Computed values

formula & symmetry & system & theory & result \\
\hline
Sn$_2$S$_3$Se & P2$_1$/m & -0.75% equibiaxial strain in (001) & PET-OMat-S+D3(BJ) (machine-learned potential) & volume 23.4 Å³ per atom \\
Zr2HfSnTe8 & - & ultrathin sheet, biaxial strain ε∥ = -1.6% & DFT (PBEsol) & WF 4.99 eV \\
In4Ga3AlN8 & P3m1 & -1.5% biaxial strain in the (11-20) plane & DFT (PBEsol) & strain energy per atom 5.523 meV per atom; mean biaxial stress (tension positive) -4.316 GPa \\
Fe4SnGe7 & Amm2 & -2% biaxial strain in the (100) plane & SevenNet-l3i5 (machine-learned potential) & volume 14.8 Å³ per atom \\